Computed values

With LDA, we obtain for orthorhombic Cu2ZnSnS2Se2 (Fmm2, No. 42) a calculated band gap of 0.0 eV.
With DD-RSH-CAM, we obtain for triclinic C8H20Cu2I2N4S4 (P-1, No. 2) (under 2 GPa pressure) a calculated band gap of 4.5 eV.
With rSCAN, we obtain for trigonal Mg4Hg2STe5 (P3m1, No. 156) a calculated band gap of 0.0 eV.
With PBEsol, we obtain for tetragonal molybdenum chromium silicide (Mo4CrSi3) (I4/mcm, No. 140) (-1% equibiaxial strain in (100)) a calculated band gap of 0.0 eV.
With BLYP, we obtain for Ag8Al3Ga3 (Pm) (Pm order with 29% unlike pairs) a calculated band gap of 0.0 eV.
Calculations on PbMnWO6 (P312) (on the lattice of BaMnWO6) with vdW-DF-C09 yield a calculated band gap of 1.5 eV.
Calculations on rhombohedral zinc indium aluminum sulfide (Zn3InAlS6) (R3, No. 146) with PBEsol yield a calculated band gap of 2.0 eV.
Calculations on rhombohedral lead tin mercury sulfide (Pb3SnHgS5) (R3m, No. 160) with GW (G0W0@r²SCAN) yield a calculated band gap of 0.7 eV.
Calculations on tetragonal intermetallic PtPd2Cu9 (I4/mmm, No. 139) (I4/mmm atomic arrangement with 67% mixed pairs) with r2SCAN yield a calculated band gap of 0.0 eV.
When SnSe (Pnma) is measured, the band gap is 0.9 eV (approximate). Calculations on beta-SnSe (Cmcm) with HSEsol (remark: doubtful: the k-points may have missed a band edge, or a crossing of bands) yield a calculated band gap of 0.7 eV.
Calculations on LaCuSeSO8 (P3m1) with TPSSh yield a calculated band gap of 1.6 eV.
With HSE06+D3, we obtain for LaClAt2 (R3m) (+1% biaxial strain in the (0001) plane) a calculated band gap of 2.8 eV.